Compound  Symmetry  System  Functional  Result
GaRhTh  P31m, no. 157  neutral gallium-on-rhodium antisite defect (next to 3 Ga and 6 Th), 27-atom simulation cell  PBEsol  electronic density of states near the Fermi level (within about 0.4 eV) 0.629 states/eV per atom
GeO4Si  P-421m, no. 113  neutral germanium-on-silicon antisite defect, 24-atom simulation cell  HSE06@PBE  computed maximum gap around the Fermi energy 4.896 eV; computed HOMO-LUMO gap 4.896 eV